First-principles data

[r2SCAN+rVV10] BaGaBi2 (space group P4/mmm, #123): optical dielectric constant (real part, 633 nm) = -16, ε2 at 633 nm = 21